First-principles data

YCo2Al10 in Cmcm by r²SCAN → σ_abs/V for a small spherical nanoparticle in water at λ = 400–700 nm 9.6 μm²/μm³, σ_abs/V for a small spherical nanoparticle in water at λ = 700–1350 nm 3.3 μm²/μm³
Sr2MgNi3Ge4 in P-4m2 by r²SCAN → DOS at the Fermi level 0.49 per eV per atom
Sr3SbP in P21/c by r2SCAN+rVV10 → effective mass of holes in the b direction 0.86 m_e, hole mass 2° off the ab-plane normal 2.9 m_e, hole mass 2° off the a-axis 6.9 m_e
Sr12Zn5In in Immm by r²SCAN → strontium 4d density of states at the Fermi energy per eV per strontium atom 0.63, zinc 3d density of states at the Fermi energy per eV per zinc atom 0.004, indium 5s density of states at the Fermi energy per eV per indium atom 0.018, indium 5p density of states at the Fermi energy per eV per indium atom 1.16
Co2Al3 in I4/mmm by r²SCAN → volume dependence of the magnetic moment, ∂ln m/∂ln V 1.50, bulk modulus B 160 GPa
RhCu2Sn4 in R-3m by r²SCAN → CIE L* 82, a* coordinate in CIELAB color space 2, CIELAB yellow-blue coordinate b* -5, CIELAB chroma C* 6
Ba2Pd6CuGe in C2/m by r²SCAN → barium 5d density of states at the Fermi energy per eV per barium atom 0.20, palladium 4d density of states at the Fermi energy per eV per palladium atom 0.17, copper 3d density of states at the Fermi energy per eV per copper atom 0.10, germanium 4s density of states at the Fermi energy per eV per germanium atom 0.037, germanium 4p density of states at the Fermi energy per eV per germanium atom 0.60
RhTeS in P21/c by r²SCAN → average Bader volume per Rh atom 16.2 Å3, average Bader volume per Te atom 24.6 Å3, average Bader volume per S atom 19.3 Å3